First-principles data

We ran SevenNet-l3i5 (machine-learned potential) on MnBeSe2 (P-4m2) (remark: doubtful: the cell and its end members may not have kept one structure) and found that its energy of mixing from BeSe and MnSe in the F-43m structure is 18.92 meV/atom.